Simulation summary

formula & case & method & remark & oxygen K-edge photoabsorption cross section at peak 1 of 2 [Mb] & absolute height of the 2nd of 2 peaks in the oxygen K-edge absorption spectrum [Mb] \\
\hline
InGaZnO4 quenched into the amorphous state at 270 K ps⁻¹ & O atom (of a hydroxyl; neighbours Zn at 2.00 Å (which has 4 O), In at 2.16 Å (5 O), In at 2.60 Å (6 O); H at 0.977 Å; 0.98 Å from the defect) at interstitial H (charge +1; as a hydroxyl; nearest metals Zn at 2.3 Å, In at 2.5 Å, Zn at 2.8 Å, In at 2.9 Å and Zn at 3.1 Å), broadening of 1 eV, energy axis shifted so the ZnO peak matches experiment & LAK with a full core hole on r²SCAN geometries & not checked against measurements; a learned potential made the glass & 1.47 & 0.87 \\